First-principles data

According to r²SCAN, Li migration by the interstitial mechanism in WN (space group Pm-3m) has a net Bader charge of the Li atom in the transition state of 0.77 e, a magnetic moment of Li at the transition state of 0.0 μ_B, a relaxation volume at the saddle point of 7.8 Å^3, a d_min(Li-W) at the TS of 2.03 Å and a d_min(Li-N) at the TS of 2.12 Å.
According to RPBE//rev-vdW-DF2, H adatom overlayer on Co(0001) (in-plane cell area 0.85 nm²) (remark: not checked against measurements) has an adlayer formation energy per adsorbate at 1.2/nm², with gas-phase H2 as the reference state of -0.44 eV, an adlayer formation energy per adsorbate at 4.7/nm², with gas-phase H2 as the reference state of -0.37 eV, an adlayer formation energy per adsorbate at 7.1/nm², with gas-phase H2 as the reference state of -0.37 eV, an adlayer formation energy per adsorbate at 9.4/nm², with gas-phase H2 as the reference state of -0.36 eV, an adlayer formation energy per adsorbate at 11.8/nm², with gas-phase H2 as the reference state of -0.33 eV and an adlayer formation energy per adsorbate at 14.1/nm², with gas-phase H2 as the reference state of -0.31 eV.
According to r²SCAN with HSE06 band edges, Zn in an interstitial position in monoclinic GaAl7N8 (space group No. 8) (ordered alloy) (remark: a lower state may be missing) has a zero-phonon line (ZPL) for hole capture at q = 0 of 3.56 eV, a lattice relaxation energy for hole capture by the 0 charge state of 0.94 eV, an average phonon energy for hole capture in charge state 0 of 69 meV, a Huang–Rhys factor S (lower bound, hole capture, q = 0) of 13.7, a classical barrier for nonradiative hole capture in charge state 0 of 1.81 eV and a luminescence band width at 300 K for capture of a hole by the defect with charge 0 of 0.64 eV.
According to PBE0-D3(BJ) on r²SCAN+rVV10 geometries, the reaction Si-H + HF → Si-F + H2 of one molecule with one Si-H bond in silicon-rich amorphous SiN:H containing 13 at.% hydrogen (modeled as Si52N56H16) (attack at Si bearing 1 H and 3 N, leaving H attached to 1 Si, one 1.48 Å bond chosen as representative) (remark: not checked against measurements; the glass is a bond-switching model) has a relative energy ΔE of the reactant complex (free gas + empty glass = 0) of -0.41 eV.